Simulation summary

Task: estimate the r2SCAN+U result for chromium orthoniobate (Pbcn, #60).
Answer: conduction-band density-of-states effective mass 6.7 m_e, conduction band effective density of states Nc at room temperature 4.3e+20 cm^-3, splitting between the lowest CB and the next like-spin CB 0.00 eV, exchange splitting between the conduction band minima of the two spin channels 0.20 eV, valence-band hole effective mass 2.6 m_e and effective hole mass for density of states calculations 1.6 m_e

Q: What does r2SCAN+rVV10 give for C5H10N2O8Zn (P-1, #2)?
A: The conduction-band density-of-states effective mass is 5.1 m_e, the conduction band effective density of states Nc at room temperature is 2.9e+20 cm^-3, the ΔE to next CB is 0.24 eV, the valence-band hole effective mass is 18 m_e, the effective hole mass for density of states calculations is 11 m_e and the effective density of states for holes at room temperature is 9.1e+20 cm^-3.

Q: What does r2SCAN+U give for CeZr2MoO8 (Cmmm, #65)?
A: The conduction-band density-of-states effective mass is 28 m_e, the conduction band effective density of states Nc at room temperature is 3.7e+21 cm^-3, the splitting between the lowest CB and the next like-spin CB is 0.10 eV, the valence-band hole effective mass is 9.4 m_e, the effective hole mass for density of states calculations is 9.8 m_e and the effective density of states for holes at room temperature is 7.7e+20 cm^-3.

Task: estimate the r2SCAN result for NaSrCuS2 (P2/c, #13).
Answer: conduction-band density-of-states effective mass 0.55 m_e, conduction band effective density of states Nc at room temperature 1e+19 cm^-3, ΔE to next CB 0.41 eV, valence-band hole effective mass 1.3 m_e, effective hole mass for density of states calculations 1.5 m_e and effective density of states for holes at room temperature 4.6e+19 cm^-3

Q: What does r2SCAN give for Cs2Tl2PtO6 (C2/m, #12)?
A: The conduction-band density-of-states effective mass is 0.65 m_e, the conduction band effective density of states Nc at room temperature is 1.3e+19 cm^-3, the ΔE to next CB is 1.62 eV, the valence-band hole effective mass is 2.7 m_e, the effective hole mass for density of states calculations is 6.0 m_e and the effective density of states for holes at room temperature is 3.7e+20 cm^-3.

Task: estimate the r2SCAN+U result for RbVF3 (Pm-3m).
Answer: conduction-band density-of-states effective mass 0.49 m_e, conduction band effective density of states Nc at room temperature 8.5e+18 cm^-3, splitting between the lowest CB and the next like-spin CB 0.38 eV, valence-band hole effective mass 20 m_e, effective hole mass for density of states calculations 44 m_e and effective density of states for holes at room temperature 7.3e+21 cm^-3

Task: estimate the r2SCAN result for Ag3InF6 (R-3c, #167).
Answer: conduction-band density-of-states effective mass 0.47 m_e, conduction band effective density of states Nc at room temperature 8.1e+18 cm^-3, ΔE to next CB 3.51 eV, valence-band hole effective mass 16 m_e, effective hole mass for density of states calculations 17 m_e and effective density of states for holes at room temperature 1.8e+21 cm^-3

Q: What does r2SCAN+rVV10 give for Fr2NaBi (P63/mmc, #194)?
A: The conduction-band density-of-states effective mass is 0.092 m_e, the conduction band effective density of states Nc at room temperature is 7e+17 cm^-3, the ΔE to next CB is 1.58 eV, the valence-band hole effective mass is 3.1 m_e, the effective hole mass for density of states calculations is 7.5 m_e and the effective density of states for holes at room temperature is 5.2e+20 cm^-3.